We ran r2SCAN meta-GGA on the Sn(C)-O(C) associate in cubic C (space group Fd-3m) (q = -1, point group C1) and found that its bond length O-C (at the defect) is 1.293 Å and its net spin moment is 1 μB.
When an O atom (bonded to C and In; accepting 2 H bonds from O) of intact adsorbed InMe2(OiPr) on α-cristobalite SiO2(101) with 4.9 single silanols per nm² (coverage 0.61 per nm²) is calculated with r2SCAN+rVV10 (remark: at best metastable, as a reacted form is lower), the bond length O-C is 1.44 Å, the bond length O-In is 2.16 Å, the shortest hydrogen-bond length from H to its acceptor (accepted from O) is 1.55 Å and the height above the adsorbate-free surface's top heavy atom is 1.4 Å.